When Zn at an interstitial site (Zn_i) in 3C-carborundum is calculated with HSE06 + a hydrogenic model with r2SCAN's band mass (remark: a lower state may be missing; this method missed its lab check), the (+/2+) thermodynamic transition level above the valence band edge is 2.06 eV, the (+/2+) thermodynamic transition level below the conduction band edge is 0.17 eV, the (0/+) thermodynamic transition level above the valence band edge is 2.19 eV and the (0/+) thermodynamic transition level below the conduction band edge is 0.04 eV.
We ran transition-state theory on optB88-vdW//r2SCAN+rVV10 on the reaction [C4H12NSi]* + Mo(cht)(CO)3 → [C4H12NSi]Mo(cht)(CO)2* + CO (Mo(cht)(CO)3 = tricarbonyl(cycloheptatriene)molybdenum) at a full inhibitor layer of bis(dimethylamino)dimethylsilane (bound by SiMe2(NMe2)2 + H* → SiC4H12N* + C2H7N; 1.8 per nm²), less one molecule per cell, on a-Al2O3 with an OH site density of 7.2 sites/nm² (supercell area 1.11 nm², p_gas = 10 Pa) (remark: not checked against measurements; from a constrained structure, not a true saddle; one patch of a glass that a learned potential made; the constraint may raise the top; the slab has a lower form; with estimated vibrations) and found that its log10 of the site-normalised net rate (s⁻¹) at 150 °C, parallel reactions not considered is -10.0, its log10 of the site-normalised net rate (s⁻¹) at 250 °C, parallel reactions not considered is -8.4 and its log10 of the site-normalised net rate (s⁻¹) at 350 °C, parallel reactions not considered is -7.4.
When single Sb atom on freestanding pristine monolayer 1T-PtSe2 (at the site where it adsorbs) is calculated with r2SCAN+rVV10, the Sb Bader charge is 0.67 e, the local magnetic moment on the Sb atom from Hirshfeld partitioning is 0.43 μB, the net spin magnetization is 1 μB, the nearest-neighbour Sb–Se distance is 2.54 Å and the nearest-neighbour Sb–Pt distance is 2.61 Å.
We ran harmonic transition-state theory on r2SCAN+rVV10//rev-vdW-DF2 on the reaction CH3C(N)NC(CH)O* → CH3C(N)N* + CHCO* on Cu(111) (remark: the same calculation in rev-vdW-DF2 missed its lab check on barriers) and found that its log10 kf(200 °C) in s⁻¹ is 3.7, its log10 kf(300 °C) in s⁻¹ is 5.5, its log10 kf(400 °C) in s⁻¹ is 6.8 and its log10 of the reverse rate coefficient in s⁻¹ per surface site at 300 °C, for unit coverages of the reacting species is 9.4.
We ran r2SCAN+rVV10 on a single W adatom on α-cristobalite SiO2(101) with 4.9 single silanols per nm² (not reacted with the substrate) (remark: this method missed its lab check; rests on an intact structure that is metastable against reacting with the surface) and found that its adatom binding energy Eb, free-atom reference (positive = bound) is 0.24 eV.
When the reaction Al (adatom) + Si (top layer) → Al (top layer) + Si (adatom) (an adatom's exchange into the top layer) on biaxially strained (+3.0%) clean Si(001)-(2×1) (2.51 nm² slab cell) is calculated with HSE06-D3(BJ)//r2SCAN+rVV10 (remark: not checked against measurements; a bare dimer is flat rather than buckled in some state; its electronic state is in doubt; on this stretched face a flat dimer may be lower), the net energy change on reaction, ΔE is 0.04 eV.
When the reaction Co(acac)* → Co(CH3C(O)CHC(CH2)O)* + H* on Si-terminated CoSi2(111) (acac: acetylacetonate) is calculated with rev-vdW-DF2 (remark: this method missed its lab check), the energy barrier for the surface reaction from the adsorbed initial state is 1.09 eV.
We ran scalar-relativistic PBE0 on the Cr + Ga system (two neutral atoms in free space) (lowest-energy electronic solution found, vs. two non-interacting atoms) (remark: not checked against measurements) and found that its interaction energy at a separation of 0.25 Å is 7989.6 eV, its interaction energy at a separation of 0.3 Å is 5178.8 eV, its interaction energy at a separation of 0.35 Å is 3550.1 eV, its interaction energy at a separation of 0.4 Å is 2502.1 eV, its interaction energy at a separation of 0.45 Å is 1726.9 eV and its interaction energy at a separation of 0.5 Å is 1217.2 eV.
We ran HSE06 on the Co-Ge pair (Co_i–Ge_Si) in diamond cubic elemental silicon in Fd-3m (charge +1, spin 1, about C2v symmetry, nucleus: Si with 4 Si at 2.36 to 2.39 Å and 1 Co at 2.73 Å, 2.73 Å from the atom with the most spin) and found that its net unpaired spin inside the atomic Voronoi polyhedron is -0.009 electrons, its s-orbital spin population in the atom's PAW sphere is 0.001 electrons, its p-orbital spin population in the atom's PAW sphere is -0.006 electrons and its Nd↑ − Nd↓ in the atom's PAW sphere is 0.002 electrons.
We ran r2SCAN+rVV10 on Ta at an interstitial site (Ta_i) in ordered In0.75Al0.25As in P-43m (ordered alloy) and found that its QTAIM charge of the Ta atom with the defect in the +5 charge state is 1.47 e, its QTAIM charge of the Ta atom with the defect in the +4 charge state is 1.31 e, its QTAIM charge of the Ta atom with the defect in the +3 charge state is 1.16 e and its QTAIM charge of the Ta atom with the defect in the +1 charge state is 0.86 e.
We ran ωB97M-V//ωB97X-D3(BJ) on gaseous CrOCl3⁻ (triplet, anion of: trichlorooxochromium) (remark: the singlet is spin-contaminated, so the true gap is probably about twice this) and found that its singlet–triplet splitting ΔEST (singlet minus triplet, no ZPE) is 0.51 eV.
When a surface O atom (bonded to H and 2 Zn, and to Al of the adsorbate; donating an H bond to O; 1.3 Å below the adsorbate-free surface's top heavy atom) beside reacted AlEt3 (split into C4H10Al (on O) and C2H5 (on Ga)) on InGaZnO4 (amorphous, 6.9 surface OH per nm²) (surface concentration Γ = 0.86 nm⁻²) is calculated with PBEsol ΔSCF on r2SCAN+rVV10 geometries (remark: its lab check passed, but had no case like this; one small patch, and a learned potential made the glass; the surface is metastable, as it has a lower form; other products may be lower), the O 1s XPS peak position on a binding-energy scale zeroed at the adsorbate-free surface's vacuum level and calibrated with one measured line is 536.68 eV and the XPS chemical shift of O 1s from the substrate component is 2.03 eV.
We ran r2SCAN+rVV10 + harmonic transition-state theory on a regular Al-Sn bond near the interface of amorphous Al2O3 on SnO(001) (0.7 Å into the SnO from interface 1, total charge 0, reaction: Al-Sn + H2O → Al-OH + H-Sn) (remark: one path at one site in one model; an end point may not be fully relaxed; only H's modes are counted; no tunnelling; not checked against measurements) and found that its factor by which the reverse reaction is faster with hydrogen than with deuterium at 125 °C is 1.9 and its factor by which the reverse reaction is faster with hydrogen than with deuterium at 400 °C is 1.6.
We ran r2SCAN on an Ag-for-Ta substitution (Ag_Ta) in Ta4N5 in I4/m and found that its net Bader charge of silver is 0.57 e, its Ag magnetic moment is 0.0 μB, its relaxation volume is 6.0 Å³ and its shortest Ag-N interatomic distance is 2.11 Å.
We ran r2SCAN+rVV10 on the polar Pca2₁ phase of Hf0.5Zr0.5O2 with 6.25 cat.% Si ((001) film biaxially strained by -2%, one Hf15Zr15Si2O64 SQS, P reversal in 32 f.u., lowest path found, path unconstrained) (remark: not checked against measurements; the path passes a structure below both polar states) and found that its energy barrier to polarisation reversal, ΔEb is 1.6 meV per formula unit.
We ran harmonic transition-state theory on RPBE//rev-vdW-DF2 on the reaction Ir(MeCp)(cod)* → Ir(cyclo[CCH2CH2CHCHCH2CH2CH])(MeCp)* + H* on Ir(111) precovered with 5.6 NH per nm² (1.61 nm² cell, cod: 1,5-cyclooctadiene) (remark: the layer has a lower arrangement that the search missed; the search may have missed a lower arrangement of the layer; may be too fast, as any rise to the separated fragments isn't counted; the reactant is unbound in this method, so this means little) and found that its log10 kf(200 °C) in s⁻¹ is -4.1, its log10 kf(300 °C) in s⁻¹ is -1.1 and its log10 kf(400 °C) in s⁻¹ is 1.0.